Within AMSET without the carriers' screening of phonons (r2SCAN's bands fitted to HSE06's, with spin-orbit coupling), CsGaP2 (space group Cmme) is found to have a ratio of POP to total scattering rate for holes in the pristine crystal at T = 900 K of 90 %, a best-to-worst-axis S²σ ratio at 900 K from AMSET, at the hole concentration that maximises the best-axis S²σ of 201.9, a peak thermoelectric power factor (PF) for holes along the most favorable axis calculated with AMSET at 900 K of 23.8 μW/(cm K²), an AMSET-predicted p-type electrical conductivity at a carrier density of 10¹⁹ cm⁻³ and T = 900 K of 6 S/cm and a hole mobility at p = 10¹⁹ cm⁻³ and 900 K (AMSET) of 4 cm² V⁻¹ s⁻¹. Within AMSET without the carriers' screening of phonons (r2SCAN's bands fitted to HSE06's, with spin-orbit coupling), ScGeSbTe4 (space group Pnma) is found to have a ratio of POP to total scattering rate for holes in the pristine crystal at T = 900 K of 91 %, a best-to-worst-axis S²σ ratio at 900 K from AMSET, at the hole concentration that maximises the best-axis S²σ of 39.5, a peak thermoelectric power factor (PF) for holes along the most favorable axis calculated with AMSET at 900 K of 13.8 μW/(cm K²), an AMSET-predicted p-type electrical conductivity at a carrier density of 10¹⁹ cm⁻³ and T = 900 K of 11 S/cm and a hole mobility at p = 10¹⁹ cm⁻³ and 900 K (AMSET) of 5 cm² V⁻¹ s⁻¹. chalcopyrite silver indium telluride (temperature: 900, bands: hse06, carriers: holes, doping: 19) was studied in AMSET without the carriers' screening of phonons (r2SCAN's bands fitted to HSE06's, with spin-orbit coupling), where its ratio of POP to total scattering rate for holes in the pristine crystal at T = 900 K equals 86 %, its 1/τ_POP (holes, pure crystal, 900 K) equals 93.5 per ps, its AMSET-predicted p-type electrical conductivity at a carrier density of 10¹⁹ cm⁻³ and T = 900 K equals 41 S/cm and its AMSET-predicted Seebeck coefficient α at nh = 10¹⁹ cm⁻³ and T = 900 K equals 409 μV K⁻¹. Sb2TeS2 (space group R3m) (temperature: 900, bands: hse06, carriers: holes, doping: 19) was studied in AMSET without the carriers' screening of phonons (r2SCAN's bands fitted to HSE06's, with spin-orbit coupling), where its ratio of POP to total scattering rate for holes in the pristine crystal at T = 900 K equals 84 %, its 1/τ_POP (holes, pure crystal, 900 K) equals 215.3 per ps and its AMSET-predicted Seebeck coefficient α at nh = 10¹⁹ cm⁻³ and T = 900 K equals 476 μV K⁻¹.